First-principles data

Task: estimate the r2SCAN result for Sn2AuAgSb2 (P-4m2).
Answer: mixing energy relative to AgSnSb and AuSnSb in the F-43m structure 0.089 meV atom⁻¹